Simulation summary

Compound, System, Theory, Remark, Migration barrier of the pair of substitutional Co and a vacancy on Cu sites (along [-101]) [eV], Migration barrier of the pair of substitutional Co and a vacancy on Cu sites (along [1-21]) [eV], Migration barrier of the Co interstitial or interstitialcy (along [-101]) [eV], Migration barrier of the Co interstitial or interstitialcy (along [1-21]) [eV]
Co diffusion along the coincidence interface of Cu(111) with two sheets of 2H-MoS2, "domain-matched at 19:12 surface unit cells, 6.6° twist, MoS2 carrying strains of -0.2% and -0.2%", rev-vdW-DF2, the same calculation in r2SCAN missed its lab check; an idealized interface, 1.35, 1.35, 1.44, 1.44